Computed values

Task: estimate the r2SCAN result for monoclinic Ir₃Ba₂O₈ (space group C2/m).
Answer: centroid of the Ba-projected phonon DOS 104 cm-1, centroid of the Ir-projected phonon DOS 185 cm-1 and centroid of the O-projected phonon DOS 449 cm-1

Q: What does r2SCAN give for W3Ni3C (space group Fd-3m)?
A: The centroid of the W-projected phonon DOS is 130 cm-1, the centroid of the Ni-projected phonon DOS is 237 cm-1 and the centroid of the C-projected phonon DOS is 576 cm-1.

Q: What does r2SCAN give for tetragonal CuBa₂O₂Se (space group P4/mmm)?
A: The centroid of the Ba-projected phonon DOS is 102 cm-1, the centroid of the Cu-projected phonon DOS is 189 cm-1, the centroid of the O-projected phonon DOS is 313 cm-1 and the centroid of the Se-projected phonon DOS is 111 cm-1.

Q: What does r²SCAN+U give for triclinic V₅MgO₁₂ (space group P1)?
A: The centroid of the Mg-projected phonon DOS is 288 cm-1, the centroid of the V-projected phonon DOS is 363 cm-1 and the centroid of the O-projected phonon DOS is 423 cm-1.

Q: What does r²SCAN+rVV10 give for hexagonal W₃VSe₈ (space group P-6m2)?
A: The centroid of the V-projected phonon DOS is 259 cm-1, the centroid of the W-projected phonon DOS is 165 cm-1 and the centroid of the Se-projected phonon DOS is 192 cm-1.

Q: What does r²SCAN+U give for monoclinic CuCo₃P₄O₁₆ (space group Pm)?
A: The arithmetic mean of the phonon frequencies is 484 cm-1, the Debye characteristic temperature from the first moment of the phonon spectrum is 929 K, the max. phononic bandgap width is 197 cm-1, the zero-point energy (ZPE) is 90.1 meV/atom and the constant-volume specific heat capacity at 298 K is 0.632 J/(g K).

Task: estimate the r²SCAN+U result for monoclinic V₂TiSr₃O₉ (space group C2).
Answer: centroid of the Sr-projected phonon DOS 129 cm-1, centroid of the Ti-projected phonon DOS 316 cm-1, centroid of the V-projected phonon DOS 313 cm-1 and centroid of the O-projected phonon DOS 400 cm-1

Q: What does r²SCAN+rVV10 give for trigonal MoWTeSeS₂ (space group P3m1)?
A: The arithmetic mean of the phonon frequencies is 226 cm-1, the Debye characteristic temperature from the first moment of the phonon spectrum is 434 K, the max. phononic bandgap width is 21 cm-1, the zero-point energy (ZPE) is 42.1 meV/atom and the constant-volume specific heat capacity at 298 K is 0.243 J/(g K).

Task: estimate the r²SCAN+rVV10 result for BaY2Te4 (space group Cmcm).
Answer: centroid of the Ba-projected phonon DOS 79 cm-1, centroid of the Y-projected phonon DOS 128 cm-1 and centroid of the Te-projected phonon DOS 95 cm-1

Task: estimate the r²SCAN+rVV10 result for tetragonal PdCs₂I₂Br₄ (space group I4/mmm).
Answer: centroid of the Cs-projected phonon DOS 49 cm-1, centroid of the Pd-projected phonon DOS 155 cm-1, centroid of the I-projected phonon DOS 66 cm-1 and centroid of the Br-projected phonon DOS 106 cm-1

Task: estimate the r2SCAN result for tetragonal PdNaPS₄ (space group I4/mcm).
Answer: centroid of the Na-projected phonon DOS 106 cm-1, centroid of the Pd-projected phonon DOS 152 cm-1, centroid of the P-projected phonon DOS 408 cm-1 and centroid of the S-projected phonon DOS 253 cm-1

Task: estimate the r²SCAN+rVV10 result for monoclinic SrBa₅S₆ (space group C2/m).
Answer: centroid of the Ba-projected phonon DOS 91 cm-1, centroid of the Sr-projected phonon DOS 109 cm-1 and centroid of the S-projected phonon DOS 181 cm-1